Computed values

DFT-r2SCAN predicts that a (111)-oriented surface of cubic InP in F-43m (20.5 Å slab with stepped termination, surface cell a = 8.35 Å, b = 8.35 Å, γ = 60°, one of its two surfaces, outermost In site) (remark: may depend on the slab's thickness) has a net Bader charge, the lower of its 2 different values of 0.81 e, a Bader charge (higher of 2 distinct values) of 0.84 e, a distance from indium to the closest phosphorus atom (lesser of 2 distinct values) of 2.497 Å and a longer of the 2 distinct In–P nearest-neighbour distances of 2.608 Å. DFT-r2SCAN gives Cl_Ni at the Si-terminated NiSi2(111)/Ta-terminated WC-type TaN(0001) coincidence interface (substitution at the most compressed Ni site, coverage one solute per 0.88 nm², 7 and 12 surface cells matched, relative rotation 10.9°, TaN strained -1% and -1%) (remark: not checked against measurements; an idealized interface, with no sites tried inside the TaN) a segregation energy from substitutional solution in the NiSi2 bulk (negative when the solute is bound) of -1.03 eV. ωB97M-V/SMD//B3LYP-D4 predicts that the aqueous cleavage of the Si-C bond of Si(OH)2F-CH2SiH3 (a cluster model of SiC or SiCO) by F⁻ with NH4⁺ (3 further explicit waters, etchant at 1 mol/L, its parts already together, associative path) (remark: this method missed its lab check) has a ΔG_RC relative to isolated reactants (T = 25 °C) of 8.8 kJ mol⁻¹, a Gibbs energy of activation Δ‡G for TS1 measured from the isolated reactants (formation of the Si-F bond, 25 °C) of 24.6 kJ mol⁻¹, a ΔG of the adduct intermediate with respect to the separate reactants at 25 °C of 13.9 kJ mol⁻¹, a ΔG(isolated reactants → transition state 2) for Si–C cleavage accompanied by H transfer at 25 °C of 148.6 kJ mol⁻¹ and a G(product complex) − G(separated reactants) at 25 °C of -78.9 kJ mol⁻¹. DFT-HSE06 predicts that a N interstitial defect in m-ZrO2 (total magnetic moment 0 μB for q = +1 and 1 μB for q = 0, metastable configuration at q = +1) (remark: a lower electronic state was found; one charge is never the lowest (negative U); from an extrapolated curve; such values missed their lab check) has a reorganization energy in charge state 0, from the optimized geometry of charge state +1 of 4.58 eV. optB88-vdW//rev-vdW-DF2 predicts that the reaction NbF5* → NbF4* + F* on Si-terminated NbSi2(10-12) precovered with 3.3 N(CH3)2 per nm² (1.53 nm² cell) (remark: the same calculation in rev-vdW-DF2 missed its lab check on clean surfaces' barriers; the surface itself rearranges; an adsorbed state may be short-lived; the search may have missed a lower arrangement of the layer) has an activation barrier relative to the adsorbed reactant of 0.00 eV. rev-vdW-DF2 gives an isolated Pd adatom on H-covered Ru(0001) (1 ML H, fcc sites) (remark: the same calculation in r2SCAN+rVV10 missed its lab check on metal adatoms) an adatom adsorption energy, E_ads = E(slab+atom) − E(slab) − E(atom) of -3.090 eV. HSE06 on r2SCAN geometries predicts that a Ga atom (bonded to 4 O at 1.84 to 1.94 Å) in a-In–Ga–Zn–O with cation ratio In:Ga:Zn = 2:3:1 (non-defective cell, melt-quench realization 4) (remark: such values missed their lab check; a learned potential made the glass) has a ⁷¹Ga quadrupole coupling constant (C_Q) of 16.7 MHz. DFT-PBEsol predicts that the band of the Hf-O stretch of OH bonded to Hf (mixed with the bend of OH bonded to Hf; the 2nd highest in wavenumber of 3 such; one mode per cell) at the reacting site before the step Hf-O-H* + TiCl4 → Hf-O-TiCl3* + HCl (earlier: HfCl4 binds at O-H and loses Cl as HCl, then H2O replaces the grafted group's Cl with OH, releasing HCl (three times)) on α-cristobalite SiO2(101) slab bearing 4.9 single silanols (≡Si-OH) per square nanometer of surface (1.6 nm² per periodic cell) (remark: not checked against measurements; less sure, as it couples to atoms that were held; rough, from few k-points) has a total in-plane IR intensity per cell (both components added) of 120 km/mol. LAK on r2SCAN geometries predicts that an In atom (bonded to 6 O; to 5 O without the defect; 2.60 Å from the defect) at interstitial H (charge +1; as a hydroxyl; nearest metals Ga at 2.4 Å, In at 2.6 Å, Zn at 2.7 Å, Ga at 2.9 Å and Zn at 3.4 Å) in amorphous InGaZnO4 of low density (5.24 g/cm³) (remark: such values missed their lab check, which had only other elements; a learned potential made the glass; the sign means little, as η is near 1) has a C_Q(¹¹⁵In) of 241 MHz. PBEsol on HSE06 geometries gives a Ni interstitial defect in alpha-Al2O3 (charge +3, spin 1/2, about Ci symmetry, nucleus: Al with 6 O at 1.80 to 2.12 Å, 2.85 Å from the atom with the most spin, mean of 2 alike) (remark: the isotropic part lacks core polarization) an isotropic ²⁷Al HFCC of -3.54 MHz and an axial part b of the aluminum-27 hyperfine interaction (A∥ = A_iso + 2b) of 0.64 MHz. DFT-PBEsol gives Hf0.5Zr0.5O2 (polar orthorhombic, No. 29) doped with Ge and Ce on 3.12% and 3.12% of the cation sites respectively (stress-free, one Hf15Zr15GeCeO64 SQS, monodomain, 1 = long axis, 3 = polarization direction with fluorite as the nonpolar reference) (remark: not checked against measurements) an elastic stiffness coefficient c11 (Voigt notation) of 348 GPa, an elastic stiffness coefficient c22 (Voigt notation) of 377 GPa, an elastic stiffness coefficient c33 (Voigt notation) of 371 GPa, an elastic stiffness coefficient c23 (Voigt notation) of 130 GPa, an elastic stiffness coefficient c13 (Voigt notation) of 110 GPa and an elastic stiffness coefficient c12 (Voigt notation) of 139 GPa. HSE06 on r2SCAN geometries predicts that one extra Sn atom in amorphous SiC:H containing 42% H (ensemble mean over amorphous models, lowest-energy site in each) (remark: not checked against measurements; the glass is a bond-switching model) has a (+1/+2) level relative to the valence band maximum of 0.39 eV and a (0/+1) level relative to the valence band maximum of 0.57 eV. r2SCAN with half a core hole gives an O atom (of a hydroxyl; neighbours In at 2.25 Å (which has 6 O), In at 2.25 Å (6 O), In at 2.63 Å (6 O); H at 0.972 Å; 0.97 Å from the defect) at interstitial H (charge +1; as a hydroxyl; nearest metals Ga at 2.5 Å, In at 2.5 Å, In at 2.6 Å, In at 2.6 Å and In at 3.1 Å) in amorphous In-Ga oxide (In:Ga = 3:1) (1 eV broadening, energy scale calibrated to ZnO's measured peak) (remark: not checked against measurements; a learned potential made the glass) a X-ray absorption cross section at the single peak of the oxygen K edge of 1.31 Mb. r2SCAN+rVV10 on rev-vdW-DF2 geometries predicts that an ordered monolayer of the phosphonic acid C6H2F5O3P (R-PO(OH)2 → RPO3H* + H*, R = pentafluorophenyl, H* on a surface anion) on unfunctionalized GaN(10-10) (remark: this kind of calculation missed its lab check; at one density or more, protons moved, so the layer isn't quite the equation's product) has a grafting density giving the lowest per-molecule energy (of 2.43, 3.04 and 4.06) of 3.04 molecules/nm². r2SCAN+rVV10//rev-vdW-DF2 predicts that the CHC(C)CC* fragmentation step giving CCCC* + CH* on a RuAl(110) slab with an Al/Ru mixed termination (remark: the same calculation in rev-vdW-DF2 missed its lab check; the slab's lower magnetic state isn't used) has an activation barrier relative to the adsorbed reactant of 0.36 eV. r2SCAN on HSE06 geometries gives a defect pair of Zn on a lattice site and Se on a lattice site in Si-I (charge +1, spin 1/2, about Cs symmetry, nucleus: Si with 3 Si at 2.32 to 2.35 Å and 1 Zn at 2.40 Å, with the most spin, mean of 2 alike) (remark: probably depends on the cell's size; the isotropic part lacks core polarization) an isotropic part of the ²⁹Si hyperfine tensor of -45.1 MHz and a ²⁹Si anisotropic HFCC A_aniso (A∥ = A_iso + 2A_aniso) of -16.0 MHz. rev-vdW-DF2 predicts that the reaction NiCp(NO)* → Ni(Cp)* + NO* on Si-terminated NiSi2(111) precovered with 2.6 N(CH3)2 per nm² (slab cell with a surface area of 1.15 nm²) (remark: this method missed its lab check on clean surfaces' barriers) has an activation barrier relative to the adsorbed reactant of 0.41 eV and an energy of the activated complex relative to the reactant in the gas phase of -0.82 eV. HSE06 on r2SCAN geometries predicts that one Sb interstitial in carbon-doped oxide (SiCOH) with a methyl-to-Si ratio of 1/3 (in charge state -1, E_F = (E_VBM + E_CBM)/2, averaged over the most favourable site per cell) (remark: not checked against measurements; the glass is a bond-switching model) has a solution energy referenced to the isolated Sb atom of 1.68 eV. TASK gives interstitial H near the interface of Si3N4 on the polar faces of Al0.25Ga0.75N (5.8 Å into the Al0.25Ga0.75N from interface 2, the N face, (000-1), of Al0.25Ga0.75N against Si3N4, bonded to 1 N at charge +1, bonded to 3 Al at charge -1) (remark: one site in one model; one charge is only metastable; the H stays a proton, with its electrons on the stack's own atoms; the same calculation in HSE06 missed its lab check) a thermodynamic charge transition level ε(+1/0) referenced to the Al0.25Ga0.75N valence band maximum of 4.30 eV. DFT-r2SCAN predicts that an O atom (bonded to 2 In and 1 Ga at 1.83 to 2.23 Å) in a-InGaO (In:Ga = 2:1) (non-defective cell, melt-quench realization 7) (remark: such values missed their lab check; a learned potential made the glass) has a ¹⁷O QCC (C_Q) of 5.32 MHz and an electric-field-gradient (EFG) asymmetry η of 0.35. PBEsol ΔSCF on HSE06 geometries gives a Si atom (bonded to 1 O at 1.66 Å and 3 Si at 2.32 to 2.35 Å; 4.3 Å from the defect's centre; 1.1 Å into the Si from the interface) at interstitial H (charge -1; 2.6 Å into the Si from the interface) in a stack of SiO2/Si(110) interface (remark: atoms' shifts narrowly missed their lab check; one small model of the interface; the frozen core made Si's shifts 12% too large in test molecules) a Si 2p XPS chemical shift from the mean binding energy inside the defect-free silicon of 0.22 eV, a Si 2p ΔBE (initial-state part, ref. mean BE inside the Si without the defect) of -0.15 eV and a final-state shift ΔE_FS(Si 2p) from the mean line inside defect-free Si of 0.37 eV. DFT-r2SCAN predicts that an In atom (bonded to 6 O; 3.31 Å from the defect) at interstitial H (charge -1; as a hydroxyl; nearest metals Zn at 2.2 Å, In at 2.3 Å, In at 2.4 Å, In at 2.6 Å and Zn at 2.7 Å) in a-InZnO (In:Zn = 2:1) (remark: not checked against measurements; a learned potential made the glass; it may ionize in a larger cell; metals trap two of the electrons, and in HSE06 such forms are almost never as stable as charge +1; includes a lasting rearrangement of the glass; without the cell's charged background, about 0.2 eV higher per unit of positive charge; with the core hole its sign may differ) has an In 1s binding energy shift in the initial-state approximation, relative to the In mean in the pristine film of -0.41 eV and an initial-state In 1s core-level binding energy shift relative to the same atom in the defect-free structure of 0.04 eV. HSE06-D3(BJ)//r2SCAN+rVV10 gives the reaction I* + H* → HI(g) (recombinative desorption) at two bonded surface atoms (Si-I and Ge-H) on otherwise passivated Si(110):H surface (A_cell = 1.25 nm²) (remark: not checked against measurements) a reaction energy ΔE with the products at infinite separation of 2.85 eV, a reaction energy to the adsorbed products, before desorption of 2.46 eV and an energy cost of releasing the product molecule from the surface into the gas phase of 0.40 eV. HISS gives P on S's site in zinc-blende ZnS in F-43m (net spin 1 μB at charge +2 and 0 μB at charge +1) (remark: one charge is never the lowest (negative U)) a generalized coordinate change ΔQ, charge states +2/+1 of 4.78 amu^½ Å and a max. atomic displacement, +2/+1 of 0.47 Å. HSE06 on r2SCAN geometries gives R3m InGaZnO4 with 25% of the Zn atoms replaced by Ti (3.1×10²¹ cm⁻³) (crystalline, Ga and Zn in distinct layers, ordered neutral dopants, lattice constants fixed at pristine r2SCAN values, dopant site symmetry m, SOC neglected) (remark: this method missed its lab check; another form is close in energy, and other methods may prefer it) an electron optical effective mass of 0.614 m0 and an intraband plasma frequency of 2.62 eV. LAK ΔSCF on r2SCAN geometries predicts that a Ga atom (neighbours O at 1.87, 1.87, 1.95, 1.98 and 2.20 Å; nearest metal Ga at 2.89 Å; 2.14 Å from the defect) at an O vacancy (charge +2; the missing O was bonded to 2 In and 2 Ga; nearest metals Ga at 2.0 Å, Ga at 2.1 Å, In at 2.4 Å, In at 2.5 Å and Ga at 3.2 Å) in a-InGaO (In:Ga = 1:1) (remark: not checked against measurements; a learned potential made the glass; without the cell's charged background, about 0.2 eV higher per unit of positive charge) has a Ga 2p binding energy relative to the average for gallium in the defect-free film of 0.12 eV. TASK gives an O vacancy with 2 La in place of Hf and Zr beside it near the interface of orthorhombic Hf0.5Zr0.5O2(100) on amorphous Al2O3 (at a depth of 0.0 Å in amorphous Al2O3 from interface 1) (remark: one site in one model; shallow levels aren't counted) a stable charge state with the Fermi level at the VBM of orthorhombic Hf0.5Zr0.5O2 of 0.00 e and a lowest-formation-energy charge state at the CBM of orthorhombic Hf0.5Zr0.5O2 of -2 e. transition-state theory on PBEsol gives a lone W atom adsorbed on Al(111) with both in-plane lattice constants expanded by 3% (remark: not checked against measurements; functionals disagree on its spin; the prefactor is assumed, and may be tenfold off) a Γ_ex per path for adatom exchange with a surface atom at 25 °C of 9.4e+08 s⁻¹, a Γ_ex per path for adatom exchange with a surface atom at 100 °C of 6.9e+09 s⁻¹, a Γ_ex per path for adatom exchange with a surface atom at 250 °C of 7.2e+10 s⁻¹ and a Γ_ex per path for adatom exchange with a surface atom at 400 °C of 2.9e+11 s⁻¹. r2SCAN+rVV10 predicts that a shorted capacitor of polar (Pca21) ZrO2 (001) between Ti-ended TiN(111) electrodes (8 cation planes thick, rock-salt TiN strained to fit the film, abrupt single-domain model, polarization counted from cubic fluorite, with 1/2 F added for each outermost cation at its top interface, polarized toward the top interface) (remark: not checked against measurements; a band edge is near the Fermi level in r2SCAN+rVV10, so carriers may spill into the film in the reference capacitor; electrons in the film probably pin an interface's barrier in the reference capacitor) has a Φ_n(top interface) − Φ_n(stoichiometric top interface) of 0.58 eV. r2SCAN+rVV10 gives a single S atom on pristine freestanding graphene (at the transition state for permeation) (remark: bonds of the sheet break open; within the noise) a 3rd highest normal-mode wavenumber of the guest with the substrate frozen, imaginary modes negative of -83 cm^-1. DFT-r2SCAN gives W at the Σ17 (410)[001] symmetric tilt grain boundary in fcc Cu (substituting on the most compressed Cu site, one solute atom per 0.79 nm²) (remark: this method missed its lab check) a solute segregation energy, referenced to a substitutional site in bulk Cu (negative values favour segregation) of 0.54 eV. PBEsol + defect scattering theory predicts that off-center Cl on the Pt site in orthorhombic PtSi in Pnma (remark: not checked against measurements; the crystal distorts easily, so it may depend on the cell; another form may be the real one) has an isotropic average of the dilute-limit defect resistivity per at.% of 63.3 μΩ cm per at.%, an a-axis residual resistivity per atomic percent in the dilute limit of 62.7 μΩ cm per at.%, a b-axis residual resistivity per atomic percent in the dilute limit of 58.7 μΩ cm per at.% and a Δρ_0,c per at.% in the dilute limit of 68.3 μΩ cm per at.%.